## gaseous BBr⁺, doublet, cation of: boron monobromide
ωB97X-D3(BJ) results
R_B–Br: 1.748 Å

## encounter complex for gas-phase conversion of WBr5 and BH3 into WHBr4 and BH2Br by ligand exchange, doublet spin state
ωB97X-D3(BJ) results
B-Br bond distance (bond that forms during the reaction): 2.32 Å
B-Br MBO (bond formed on reaction): 0.47